Simulation summary

| formula | symmetry | system | theory | lowest zone-centre optic mode frequency (negative when imaginary) [cm-1] |
|---|---|---|---|---|
| Si5C3Ge2 | I-4m2 | +1.6% biaxial strain in the (001) plane | DFT-r2SCAN | 89.29 |